Relaxed structures from a DFT study of interstitial Nb inside the layer in free-standing monolayer 2H-MoS2

They can include metastable forms and reference structures, such as a clean host or a free molecule. Learned potentials proposed many of the starting structures, and made any amorphous part.

A slab (Mo36NbS72, charge -2, net moment 1 μB), relaxed in r2SCAN+rVV10:
109
Lattice="19.0338 0 0 -9.5169 16.4837 0 0 0 19" pbc="T T F"
S -1.752 5.221 7.448
S 0.002 7.587 7.834
S 1.411 4.378 7.931
S 14.167 4.596 7.919
S -3.281 7.511 7.935
S 6.371 1.784 7.989
S 9.512 1.82 7.956
S 12.693 1.825 7.975
S 4.725 4.535 7.956
S 7.903 4.587 7.969
S 11.055 4.611 7.966
S 3.146 7.321 7.952
S 6.329 7.346 7.996
S 9.487 7.368 8.027
S 12.639 7.393 8.02
S 4.774 10.107 8.035
S -1.608 10.176 7.992
S 1.603 10.153 7.987
S 0.009 12.845 8.011
S 3.195 12.84 8.039
S -1.57 15.543 8.009
S 1.588 15.561 7.997
S 4.747 15.555 8.026
S 0.32 1.386 8.142
S 3.265 1.692 8.051
S -4.783 10.118 8.069
S 7.931 10.117 8.1
S 11.079 10.115 8.117
S -6.308 12.767 8.146
S -3.163 12.823 8.062
S 6.396 12.865 8.142
S -4.704 15.494 8.088
S 16.019 1.925 8.162
S 9.521 12.847 8.208
S -7.787 15.384 8.173
S 7.965 15.614 8.317
Mo -0.873 3.315 8.421
Mo -0.057 5.76 9.293
Mo 15.747 5.612 9.361
Mo 9.523 0.002 9.543
Mo 7.94 2.745 9.521
Mo 11.077 2.757 9.505
Mo 14.199 2.82 9.549
Mo 3.101 5.448 9.47
Mo 6.302 5.486 9.518
Mo 9.477 5.504 9.539
Mo 12.642 5.526 9.523
Mo 4.723 8.233 9.537
Mo -1.599 8.325 9.489
Mo 1.559 8.301 9.498
Mo 1.733 2.567 9.633
Mo 4.811 2.708 9.55
Mo 7.896 8.242 9.594
Mo -4.783 8.285 9.589
Mo 11.069 8.251 9.612
Mo -3.162 11.004 9.613
Mo 0.007 11.022 9.562
Mo 3.168 11.003 9.579
Mo 6.325 10.993 9.647
Mo -1.556 13.735 9.593
Mo 1.584 13.745 9.575
Mo 4.731 13.745 9.636
Mo -3.111 16.459 9.59
Mo 3.143 16.476 9.569
Mo -6.321 10.954 9.683
Mo 9.503 10.985 9.702
Mo -4.692 13.692 9.672
Mo -6.214 16.382 9.697
Mo 6.137 16.46 9.721
Mo -7.826 13.632 9.764
Mo 7.925 13.749 9.77
Mo -9.214 16.222 9.869
Nb 17.604 1.783 10.279
S -1.564 4.342 10.481
S 1.434 4.607 10.948
S 14.277 4.654 11.034
S -3.149 7.299 11.045
S 3.11 7.274 11.037
S -0.04 7.36 11.035
S 6.407 1.84 11.11
S 9.521 1.85 11.078
S 12.618 1.875 11.082
S 4.689 4.586 11.053
S 7.889 4.578 11.076
S 11.072 4.582 11.074
S 6.282 7.293 11.1
S 9.473 7.297 11.137
S 12.668 7.312 11.131
S 4.712 10.03 11.142
S -1.561 10.073 11.12
S 1.578 10.071 11.11
S 0.024 12.823 11.143
S -1.526 15.573 11.138
S 1.56 15.584 11.12
S 3.36 1.8 11.198
S -4.712 10.04 11.202
S 7.885 10.034 11.202
S 11.096 10.029 11.224
S -3.09 12.8 11.195
S 3.137 12.809 11.154
S 6.288 12.807 11.24
S -4.605 15.528 11.222
S 4.606 15.529 11.236
S -6.227 12.722 11.276
S 9.523 12.783 11.302
S 7.876 15.656 11.279
S 15.518 1.816 11.391
S -7.649 15.367 11.39
S 0.516 1.559 11.552

A slab (Mo36NbS72, charge -2, net moment 3 μB), relaxed in r2SCAN+rVV10:
109
Lattice="19.0338 0 0 -9.5169 16.4837 0 0 0 19" pbc="T T F"
S -1.699 5.159 7.485
S 0.007 7.558 7.821
S 0.357 1.455 7.896
S 6.388 1.792 7.921
S 9.525 1.816 7.92
S 1.456 4.423 7.898
S 4.744 4.556 7.895
S 7.924 4.592 7.923
S 11.085 4.599 7.946
S 3.157 7.333 7.908
S 6.34 7.354 7.948
S -3.252 7.469 7.93
S 1.604 10.144 7.949
S 3.291 1.718 7.957
S 12.707 1.815 8
S 14.222 4.555 7.95
S 9.501 7.364 7.98
S 12.657 7.364 7.988
S -4.779 10.105 8.012
S 4.778 10.113 7.993
S 7.93 10.121 8.044
S -1.603 10.156 7.952
S -3.162 12.815 7.995
S 0.012 12.836 7.968
S 3.193 12.838 8.008
S -4.701 15.499 7.993
S -1.563 15.539 7.952
S 1.594 15.555 7.975
S 4.747 15.56 8.042
S 11.079 10.109 8.052
S -6.322 12.778 8.059
S 6.386 12.876 8.104
S 9.496 12.859 8.132
S -7.817 15.422 8.064
S 16.034 1.878 8.324
S 7.922 15.641 8.252
Mo -0.96 3.224 8.514
Mo -0.052 5.726 9.288
Mo 3.124 5.459 9.419
Mo 15.81 5.575 9.391
Mo 1.726 2.575 9.52
Mo 4.824 2.72 9.475
Mo 7.944 2.744 9.47
Mo 11.065 2.753 9.492
Mo 6.318 5.493 9.467
Mo 9.493 5.505 9.5
Mo 12.662 5.511 9.513
Mo 4.735 8.238 9.495
Mo 7.908 8.247 9.544
Mo -4.781 8.279 9.549
Mo -1.589 8.318 9.469
Mo 1.571 8.293 9.464
Mo 0.004 11.014 9.521
Mo 3.168 10.997 9.542
Mo -1.565 13.731 9.536
Mo 1.576 13.734 9.545
Mo -3.118 16.46 9.515
Mo -0.003 16.479 9.505
Mo 14.204 2.771 9.613
Mo 11.079 8.251 9.562
Mo -6.328 10.967 9.609
Mo -3.165 11.003 9.556
Mo 6.333 10.999 9.603
Mo 9.505 10.995 9.635
Mo -4.705 13.702 9.585
Mo 4.725 13.733 9.616
Mo -6.224 16.4 9.585
Mo 3.126 16.456 9.576
Mo -7.853 13.664 9.662
Mo 7.928 13.77 9.713
Mo -9.249 16.33 9.735
Mo 6.127 16.437 9.765
Nb 17.502 1.889 10.505
S -1.548 4.438 10.659
S 1.474 4.586 10.899
S 6.397 1.836 11.043
S 9.496 1.842 11.045
S 4.709 4.583 10.997
S 7.896 4.577 11.028
S -3.151 7.319 11.026
S 3.128 7.275 10.998
S -0.018 7.361 11.008
S 3.354 1.803 11.094
S 12.561 1.849 11.093
S 11.072 4.584 11.053
S 14.288 4.651 11.057
S 6.299 7.297 11.052
S 9.483 7.306 11.09
S 12.672 7.318 11.096
S 4.723 10.033 11.1
S 7.901 10.043 11.148
S -4.725 10.058 11.141
S -1.569 10.081 11.082
S 1.578 10.066 11.071
S -3.116 12.809 11.126
S 0.004 12.816 11.099
S 3.125 12.79 11.125
S -4.635 15.539 11.13
S -1.554 15.568 11.081
S 1.527 15.562 11.102
S 11.101 10.046 11.158
S -6.255 12.758 11.185
S 6.308 12.809 11.199
S 9.534 12.804 11.225
S 4.575 15.482 11.244
S 7.931 15.686 11.246
S -7.695 15.423 11.254
S 0.558 1.578 11.463
S 15.385 1.725 11.515

A slab (Mo36NbS72, charge -2, net moment 1 μB), relaxed in r2SCAN+rVV10:
109
Lattice="19.0338 0 0 -9.5169 16.4837 0 0 0 19" pbc="T T F"
S -0.001 2.17 7.731
S -7.637 15.397 7.733
S 7.634 15.396 7.73
S 3.16 1.823 7.942
S 6.342 1.835 7.89
S 9.516 1.835 7.882
S 12.69 1.835 7.89
S 15.872 1.824 7.941
S -1.609 4.637 7.897
S 1.607 4.637 7.898
S 4.761 4.574 7.89
S 7.932 4.579 7.883
S 11.1 4.579 7.883
S 14.271 4.574 7.89
S -3.179 7.341 7.874
S -0.001 7.349 7.871
S 3.177 7.341 7.874
S 6.348 7.322 7.882
S 9.516 7.322 7.883
S 12.684 7.322 7.882
S -4.748 10.059 7.874
S -1.582 10.075 7.869
S 1.58 10.075 7.869
S 4.746 10.059 7.874
S 7.935 10.071 7.89
S 11.097 10.071 7.89
S -6.305 12.771 7.898
S -3.153 12.807 7.871
S -0.001 12.814 7.869
S 3.15 12.807 7.871
S 6.302 12.77 7.897
S 9.516 12.832 7.942
S -4.697 15.555 7.898
S -1.57 15.563 7.874
S 1.568 15.563 7.874
S 4.694 15.555 7.897
Mo 19.031 -0.001 8.411
Mo 7.932 2.749 9.438
Mo 11.099 2.749 9.438
Mo -3.189 5.53 9.439
Mo -0.001 5.55 9.443
Mo 3.187 5.53 9.439
Mo 6.348 5.494 9.438
Mo 9.516 5.493 9.437
Mo 12.684 5.494 9.438
Mo -4.759 8.241 9.432
Mo 4.757 8.241 9.432
Mo 7.931 8.237 9.438
Mo 11.101 8.237 9.438
Mo -1.586 8.255 9.429
Mo 1.584 8.255 9.429
Mo -6.321 10.956 9.439
Mo -3.16 10.981 9.429
Mo -0.001 10.988 9.425
Mo 3.158 10.981 9.429
Mo 6.319 10.956 9.439
Mo -4.71 13.707 9.443
Mo -1.575 13.727 9.429
Mo 1.573 13.727 9.429
Mo 4.708 13.707 9.443
Mo -3.134 16.477 9.439
Mo -0.001 16.482 9.432
Mo 3.131 16.477 9.439
Mo 4.76 2.747 9.452
Mo 14.272 2.747 9.451
Mo -1.59 2.833 9.471
Mo 1.588 2.833 9.471
Mo 9.516 10.985 9.452
Mo -7.857 13.689 9.472
Mo 7.855 13.689 9.471
Mo -6.268 16.441 9.472
Mo 6.266 16.441 9.47
Nb -9.517 16.482 10.666
S 3.174 1.832 10.99
S 6.355 1.832 10.996
S 9.516 1.83 10.988
S 12.677 1.832 10.996
S 15.858 1.831 10.989
S 4.765 4.586 10.996
S 7.933 4.58 10.991
S 11.098 4.579 10.991
S 14.267 4.586 10.996
S -1.616 4.669 10.999
S 1.614 4.669 11
S 6.344 7.325 10.988
S 9.516 7.32 10.991
S 12.688 7.325 10.988
S -3.178 7.351 10.991
S -0.001 7.363 10.994
S 3.176 7.351 10.991
S -4.739 10.055 10.991
S -1.579 10.077 10.985
S 1.577 10.077 10.985
S 4.737 10.055 10.991
S 7.926 10.061 10.996
S 11.106 10.061 10.996
S -6.28 12.748 11
S 6.278 12.748 10.999
S -3.14 12.8 10.995
S -0.001 12.81 10.985
S 3.138 12.8 10.994
S 9.515 12.817 10.99
S -4.665 15.546 11
S 4.663 15.546 10.999
S -1.562 15.557 10.991
S 1.56 15.557 10.991
S -0.001 2.256 11.269
S -7.562 15.353 11.27
S 7.561 15.354 11.268

A slab (Mo36NbS72, net moment 1 μB), relaxed in r2SCAN+rVV10:
109
Lattice="19.0338 0 0 -9.5169 16.4837 0 0 0 19" pbc="T T F"
S 1.601 4.641 6.916
S -4.696 15.548 6.917
S 3.158 1.822 6.976
S 9.502 1.839 6.995
S 12.684 1.838 6.997
S 15.865 1.848 7.004
S -0.024 1.864 6.951
S 6.3 1.856 7.001
S 4.758 4.526 7.001
S -1.604 4.58 6.973
S 7.919 4.571 7.002
S 11.091 4.577 6.998
S 14.264 4.579 6.99
S -3.18 7.328 6.973
S -0.003 7.347 6.958
S 3.187 7.336 6.971
S 6.345 7.308 6.995
S 9.51 7.316 6.998
S 12.679 7.319 6.988
S -4.761 10.065 6.973
S -1.582 10.075 6.964
S 1.596 10.082 6.967
S 4.768 10.074 6.984
S 7.934 10.065 6.997
S 11.098 10.063 6.991
S -6.352 12.803 6.974
S -3.155 12.806 6.958
S 0.013 12.824 6.967
S 3.183 12.826 6.981
S 6.352 12.816 6.994
S 9.534 12.815 7.004
S -7.914 15.53 6.951
S -1.569 15.574 6.971
S 1.592 15.575 6.983
S 4.758 15.576 6.994
S 7.904 15.552 6.976
Nb 0.004 0.002 8.544
Mo 9.519 0 8.539
Mo 12.686 0.002 8.548
Mo 1.563 2.81 8.46
Mo -3.178 5.506 8.537
Mo -0.003 5.513 8.504
Mo 3.173 5.498 8.521
Mo 12.682 5.494 8.549
Mo -1.586 8.248 8.522
Mo 1.588 8.25 8.519
Mo 4.761 8.242 8.54
Mo 11.1 8.235 8.549
Mo 14.273 8.24 8.533
Mo -6.337 10.977 8.537
Mo -3.166 10.984 8.522
Mo 0.005 10.991 8.521
Mo 3.177 10.991 8.533
Mo 6.346 10.984 8.548
Mo -4.743 13.723 8.505
Mo -1.578 13.733 8.519
Mo 1.591 13.738 8.533
Mo 4.762 13.738 8.545
Mo -6.301 16.431 8.461
Mo -3.168 16.481 8.521
Mo 15.855 0.009 8.553
Mo 4.687 2.705 8.572
Mo 7.909 2.744 8.554
Mo 11.093 2.748 8.552
Mo -1.583 2.78 8.551
Mo 14.271 2.755 8.554
Mo 6.332 5.476 8.554
Mo 9.507 5.488 8.557
Mo 7.926 8.232 8.553
Mo 9.522 10.98 8.554
Mo -7.9 13.722 8.551
Mo 7.935 13.725 8.553
S 6.303 1.81 10.097
S 9.503 1.825 10.104
S 12.682 1.833 10.106
S 15.865 1.845 10.101
S -1.582 4.617 10.087
S 1.592 4.602 10.055
S 4.72 4.552 10.097
S 7.916 4.57 10.115
S 11.097 4.577 10.109
S 14.274 4.589 10.103
S -3.169 7.338 10.087
S 0.002 7.333 10.073
S 3.168 7.329 10.081
S 6.332 7.316 10.105
S 9.513 7.321 10.11
S 12.692 7.327 10.1
S -4.746 10.069 10.087
S -1.58 10.076 10.078
S 1.586 10.075 10.081
S 4.754 10.072 10.097
S 7.929 10.066 10.106
S 11.112 10.066 10.104
S -6.309 12.804 10.087
S -3.164 12.818 10.073
S 0.002 12.819 10.081
S 3.172 12.82 10.093
S 6.344 12.814 10.104
S 9.531 12.816 10.101
S -4.734 15.56 10.056
S -1.585 15.562 10.081
S 1.584 15.564 10.097
S 4.753 15.57 10.104
S 7.906 15.553 10.124
S 0.042 1.862 10.189
S -7.883 15.588 10.19
Mo 2.412 1.393 10.499
S 3.63 2.096 12.084

A slab (Mo36NbS72, net moment 1 μB), relaxed in HSE06:
109
Lattice="18.902 0 0 -9.451 16.3696 0 0 0 19" pbc="T T F"
S 1.592 4.603 6.918
S -4.668 15.446 6.919
S 3.138 1.811 6.989
S 6.252 1.848 7.004
S 9.436 1.828 6.991
S 12.597 1.826 6.991
S 15.758 1.837 7.001
S -0.018 1.857 6.952
S -1.592 4.548 6.97
S 4.727 4.489 7.004
S 7.865 4.54 6.999
S 11.015 4.546 6.992
S 14.166 4.547 6.984
S -3.157 7.277 6.965
S -0.001 7.295 6.95
S 3.167 7.283 6.966
S 6.302 7.256 6.991
S 9.445 7.265 6.992
S 12.591 7.269 6.981
S -4.727 9.996 6.965
S -1.569 10.006 6.954
S 1.587 10.013 6.958
S 4.737 10.004 6.977
S 7.881 9.996 6.992
S 11.022 9.993 6.984
S -6.308 12.716 6.97
S -3.133 12.72 6.95
S 0.014 12.737 6.958
S 3.164 12.739 6.973
S 6.31 12.728 6.988
S 9.471 12.728 7.002
S -7.851 15.424 6.952
S 7.853 15.446 6.973
S -1.56 15.469 6.966
S 1.582 15.469 6.977
S 4.728 15.469 6.988
Nb 0.009 0.004 8.536
Mo 9.454 0.001 8.526
Mo 12.6 0.003 8.533
Mo 15.746 0.01 8.541
Mo 7.856 2.727 8.545
Mo 11.017 2.729 8.539
Mo 14.172 2.737 8.54
Mo -1.572 2.764 8.542
Mo 1.555 2.793 8.464
Mo 6.29 5.439 8.545
Mo -3.156 5.469 8.522
Mo -0.002 5.478 8.493
Mo 3.151 5.461 8.512
Mo 9.442 5.451 8.544
Mo 12.595 5.457 8.535
Mo -4.726 8.184 8.517
Mo -1.574 8.193 8.505
Mo 1.578 8.194 8.504
Mo 4.728 8.185 8.526
Mo 7.873 8.175 8.539
Mo 11.024 8.179 8.535
Mo -6.292 10.901 8.522
Mo -3.142 10.909 8.505
Mo 0.007 10.916 8.504
Mo 3.156 10.916 8.517
Mo 6.303 10.909 8.534
Mo 9.457 10.904 8.54
Mo -7.843 13.625 8.542
Mo -4.708 13.628 8.493
Mo -1.565 13.638 8.504
Mo 1.581 13.644 8.517
Mo 4.731 13.644 8.53
Mo 7.882 13.63 8.541
Mo -6.254 16.318 8.464
Mo -3.145 16.367 8.512
Mo 4.658 2.688 8.572
S 1.578 4.578 10.041
S 0.002 7.287 10.05
S -3.139 12.727 10.05
S -4.696 15.446 10.041
S 6.267 1.795 10.082
S 9.44 1.812 10.084
S 12.596 1.82 10.084
S 15.753 1.833 10.08
S 4.688 4.529 10.081
S 7.865 4.54 10.097
S 11.023 4.546 10.088
S -1.572 4.591 10.067
S 14.176 4.559 10.081
S -3.146 7.289 10.062
S 3.146 7.282 10.06
S 6.29 7.268 10.084
S 9.449 7.272 10.088
S 12.606 7.277 10.077
S -4.71 10 10.062
S -1.568 10.007 10.053
S 1.576 10.006 10.056
S 4.722 10.004 10.074
S 7.875 9.997 10.084
S 11.037 9.996 10.081
S -6.261 12.712 10.067
S 0.003 12.73 10.056
S 3.151 12.732 10.069
S 6.301 12.726 10.082
S 9.465 12.725 10.081
S 7.851 15.445 10.106
S -1.571 15.452 10.06
S 1.574 15.456 10.074
S 4.721 15.462 10.082
S 0.037 1.855 10.172
S -7.826 15.473 10.174
Mo 2.394 1.382 10.516
S 3.612 2.081 12.082

A slab (Mo36NbS72, charge +2, net moment 3 μB), relaxed in rev-vdW-DF2:
109
Lattice="19.0201 0 0 -9.5101 16.4719 0 0 0 19" pbc="T T F"
S 0 2.181 7.732
S -7.621 15.381 7.734
S 7.624 15.383 7.734
S 3.179 1.835 7.924
S 6.352 1.844 7.876
S 9.51 1.839 7.871
S 12.67 1.844 7.876
S 15.843 1.835 7.923
S -1.616 4.634 7.888
S 1.618 4.634 7.888
S 4.773 4.578 7.876
S 7.932 4.579 7.872
S 11.09 4.58 7.872
S 14.248 4.579 7.876
S -3.178 7.336 7.866
S 0.001 7.339 7.866
S 3.18 7.335 7.866
S 6.348 7.317 7.871
S 9.511 7.314 7.872
S 12.673 7.317 7.871
S -4.747 10.052 7.867
S -1.582 10.068 7.864
S 1.584 10.068 7.864
S 4.748 10.052 7.867
S 7.932 10.05 7.877
S 11.09 10.05 7.877
S -6.304 12.755 7.89
S -3.154 12.803 7.867
S 0.001 12.81 7.864
S 3.156 12.803 7.867
S 6.307 12.756 7.889
S 9.511 12.802 7.924
S -4.688 15.555 7.89
S -1.568 15.558 7.867
S 1.569 15.558 7.867
S 4.69 15.556 7.889
Mo 0.002 0.001 8.351
Mo 6.381 0.01 9.447
Mo 9.511 0.006 9.44
Mo 12.641 0.01 9.446
Mo 7.934 2.754 9.445
Mo 11.088 2.754 9.445
Mo 3.199 5.521 9.446
Mo 6.351 5.494 9.445
Mo 9.511 5.491 9.444
Mo 12.67 5.494 9.445
Mo 15.822 5.521 9.446
Mo -1.586 8.246 9.438
Mo 1.588 8.246 9.438
Mo 4.761 8.234 9.44
Mo 7.929 8.226 9.445
Mo 11.093 8.226 9.445
Mo 14.261 8.233 9.44
Mo 6.329 10.942 9.447
Mo 12.693 10.942 9.447
Mo -3.162 10.975 9.439
Mo 0.001 10.982 9.436
Mo 3.164 10.975 9.439
Mo -1.575 13.724 9.439
Mo 1.577 13.724 9.439
Mo -1.596 2.821 9.475
Mo 1.597 2.821 9.476
Mo 4.775 2.757 9.457
Mo 14.246 2.757 9.457
Mo 0.001 5.531 9.45
Mo 9.511 10.959 9.458
Mo -7.865 13.679 9.477
Mo -4.72 13.707 9.452
Mo 4.722 13.708 9.451
Mo 7.867 13.68 9.477
Mo -6.268 16.445 9.477
Mo 6.27 16.445 9.476
Nb 0.002 0.002 10.741
S 3.191 1.843 11.019
S 6.363 1.842 11.023
S 9.511 1.835 11.015
S 12.659 1.842 11.022
S 15.83 1.843 11.018
S 4.776 4.59 11.023
S 7.933 4.58 11.017
S 11.089 4.58 11.017
S 14.245 4.59 11.022
S -1.624 4.664 11.021
S 1.626 4.664 11.021
S -3.177 7.343 11.015
S 3.179 7.343 11.015
S 6.345 7.319 11.015
S 9.511 7.313 11.017
S 12.677 7.319 11.015
S 0.001 7.351 11.017
S -4.739 10.048 11.016
S 4.741 10.048 11.015
S 7.924 10.042 11.023
S 11.097 10.042 11.024
S -1.579 10.069 11.01
S 1.581 10.069 11.01
S -6.283 12.733 11.023
S 6.285 12.734 11.022
S -3.143 12.797 11.018
S 0.001 12.807 11.011
S 3.145 12.797 11.018
S 9.511 12.787 11.019
S -4.658 15.548 11.023
S 4.66 15.548 11.022
S -1.561 15.553 11.016
S 1.563 15.554 11.015
S 0 2.262 11.266
S -7.551 15.341 11.268
S 7.554 15.343 11.266

A slab (Mo36NbS72, charge +1), relaxed in rev-vdW-DF2:
109
Lattice="19.0201 0 0 -9.5101 16.4719 0 0 0 19" pbc="T T F"
S -0.001 2.193 7.78
S -7.61 15.374 7.778
S 7.609 15.374 7.776
S 3.167 1.829 7.927
S 6.346 1.841 7.872
S 9.509 1.839 7.864
S 12.672 1.841 7.871
S 15.852 1.829 7.925
S 4.767 4.576 7.872
S 7.929 4.578 7.865
S 11.089 4.578 7.864
S 14.251 4.576 7.871
S -1.621 4.657 7.885
S 1.619 4.657 7.885
S -3.179 7.342 7.857
S -0.001 7.349 7.857
S 3.178 7.341 7.857
S 6.346 7.316 7.864
S 9.509 7.315 7.865
S 12.672 7.316 7.864
S -4.742 10.047 7.857
S 4.74 10.047 7.856
S -1.582 10.068 7.854
S 1.58 10.068 7.853
S 7.93 10.054 7.871
S 11.089 10.054 7.871
S -6.287 12.739 7.884
S 6.286 12.739 7.883
S -3.146 12.796 7.856
S -0.001 12.806 7.853
S 3.144 12.796 7.855
S 9.51 12.814 7.926
S -4.668 15.546 7.885
S 4.666 15.546 7.883
S -1.563 15.553 7.857
S 1.561 15.553 7.856
Mo 9.509 16.47 8.416
Mo 6.394 0.003 9.439
Mo 9.509 0.003 9.431
Mo 12.625 0.003 9.438
Mo 7.931 2.752 9.437
Mo 11.088 2.752 9.436
Mo 14.251 2.752 9.45
Mo 3.2 5.535 9.44
Mo 6.349 5.492 9.437
Mo 9.509 5.49 9.435
Mo 12.669 5.492 9.437
Mo 15.818 5.535 9.439
Mo -0.001 5.553 9.445
Mo 4.757 8.234 9.432
Mo 7.927 8.226 9.436
Mo 11.091 8.226 9.436
Mo 14.261 8.234 9.432
Mo -1.587 8.252 9.43
Mo 1.586 8.252 9.43
Mo 6.315 10.932 9.438
Mo 12.703 10.932 9.439
Mo -3.158 10.971 9.43
Mo -0.001 10.981 9.426
Mo 3.156 10.971 9.429
Mo 9.509 10.966 9.45
Mo -4.701 13.694 9.444
Mo -1.571 13.719 9.43
Mo 1.569 13.719 9.429
Mo 4.699 13.694 9.442
Mo -1.583 2.847 9.471
Mo 1.581 2.847 9.472
Mo 4.767 2.753 9.452
Mo -7.835 13.678 9.471
Mo 7.833 13.678 9.47
Mo -6.254 16.418 9.472
Mo 6.253 16.417 9.47
Nb 9.509 16.469 10.682
S 3.181 1.837 11.006
S 6.36 1.838 11.013
S 9.51 1.834 11.005
S 12.659 1.838 11.012
S 15.837 1.836 11.004
S 4.772 4.588 11.014
S 7.931 4.579 11.007
S 11.087 4.579 11.007
S 14.246 4.588 11.012
S -1.629 4.689 11.014
S 1.627 4.689 11.014
S 6.343 7.318 11.005
S 9.509 7.313 11.007
S 12.675 7.318 11.005
S -3.179 7.351 11.009
S -0.001 7.364 11.012
S 3.177 7.352 11.009
S -4.733 10.043 11.008
S 4.732 10.044 11.008
S 7.922 10.044 11.012
S 11.096 10.044 11.012
S -1.578 10.07 11.002
S 1.577 10.07 11.002
S -6.263 12.716 11.013
S 6.262 12.717 11.012
S -3.133 12.789 11.011
S -0.001 12.803 11.002
S 3.131 12.789 11.01
S 9.509 12.798 11.004
S -4.635 15.536 11.014
S -1.554 15.548 11.008
S 1.554 15.548 11.008
S 4.634 15.536 11.012
S -0.002 2.279 11.223
S -7.535 15.33 11.224
S 7.533 15.33 11.224

A slab (Mo36NbS72, net moment 1 μB), relaxed in rev-vdW-DF2:
109
Lattice="19.0201 0 0 -9.5101 16.4719 0 0 0 19" pbc="T T F"
S -0.002 2.185 7.747
S -7.618 15.376 7.747
S 7.62 15.38 7.743
S 3.16 1.824 7.929
S 6.343 1.837 7.874
S 9.51 1.836 7.866
S 12.677 1.838 7.873
S 15.859 1.826 7.929
S -1.614 4.648 7.884
S 1.613 4.646 7.884
S 4.763 4.574 7.874
S 7.928 4.577 7.868
S 11.092 4.577 7.867
S 14.257 4.575 7.873
S -3.176 7.341 7.858
S 0.001 7.349 7.856
S 3.177 7.34 7.857
S 6.346 7.317 7.866
S 9.51 7.317 7.867
S 12.675 7.318 7.866
S -4.741 10.051 7.858
S -1.58 10.069 7.854
S 1.582 10.069 7.853
S 4.743 10.052 7.858
S 7.931 10.059 7.873
S 11.091 10.059 7.874
S -6.291 12.75 7.885
S -3.145 12.798 7.857
S 0.001 12.806 7.854
S 3.147 12.798 7.856
S 6.294 12.752 7.884
S 9.511 12.821 7.93
S -4.68 15.545 7.885
S 4.682 15.546 7.885
S -1.565 15.552 7.858
S 1.567 15.553 7.858
Mo 0.003 0 8.418
Mo 6.389 -0.001 9.439
Mo 9.511 0 9.432
Mo 12.633 0 9.439
Mo 7.929 2.75 9.438
Mo 11.091 2.75 9.437
Mo -3.194 5.534 9.439
Mo 3.193 5.533 9.439
Mo 6.347 5.492 9.437
Mo 9.51 5.49 9.436
Mo 12.674 5.492 9.437
Mo 0 5.551 9.443
Mo -4.755 8.236 9.432
Mo 4.756 8.236 9.431
Mo 7.927 8.229 9.437
Mo 11.093 8.229 9.437
Mo -1.585 8.253 9.429
Mo 1.586 8.253 9.429
Mo -6.314 10.939 9.439
Mo 6.317 10.94 9.439
Mo -3.155 10.973 9.43
Mo 0.001 10.981 9.426
Mo 3.157 10.973 9.429
Mo -4.702 13.696 9.444
Mo -1.57 13.718 9.43
Mo 1.572 13.719 9.429
Mo 4.704 13.697 9.443
Mo 4.763 2.75 9.451
Mo -1.581 2.842 9.471
Mo 1.579 2.84 9.471
Mo 14.256 2.751 9.451
Mo 9.51 10.97 9.451
Mo -7.838 13.682 9.472
Mo 7.842 13.687 9.471
Mo -6.262 16.419 9.472
Mo 6.265 16.42 9.471
Nb 0.003 0.001 10.683
S 3.174 1.832 11.002
S 6.355 1.835 11.011
S 9.51 1.832 11.003
S 12.664 1.835 11.011
S 15.845 1.834 11.001
S 4.767 4.586 11.011
S 7.93 4.578 11.006
S 11.091 4.578 11.006
S 14.253 4.587 11.011
S -1.621 4.681 11.013
S 1.621 4.679 11.013
S 3.176 7.35 11.007
S 6.342 7.319 11.003
S 9.51 7.315 11.006
S 12.679 7.32 11.003
S -3.175 7.35 11.007
S 0.001 7.363 11.009
S -4.731 10.047 11.007
S 4.734 10.047 11.007
S 7.922 10.049 11.011
S 11.099 10.05 11.012
S -1.576 10.071 11.001
S 1.578 10.071 11.001
S -6.266 12.727 11.014
S 6.27 12.729 11.013
S -3.132 12.79 11.01
S 0.001 12.803 11.001
S 3.135 12.791 11.01
S 9.511 12.805 11.002
S -4.647 15.536 11.014
S -1.557 15.547 11.007
S 1.559 15.547 11.007
S 4.65 15.537 11.012
S -0.002 2.275 11.254
S -7.54 15.332 11.256
S 7.543 15.336 11.257
